DFT results

DFT-LDA predicts that Ti3GeO8 (space group P3m1) (remark: doubtful: the cell and its end members may not have kept one structure) has a ΔE_mix vs. P63/mmc TiO2 and P63/mmc GeO2 of -25.07 meV atom⁻¹.
WC predicts that TiGeO4 (space group P63mc) (remark: doubtful: the cell and its end members may not have kept one structure) has a ΔE_mix vs. P63/mmc TiO2 and P63/mmc GeO2 of -77.57 meV atom⁻¹.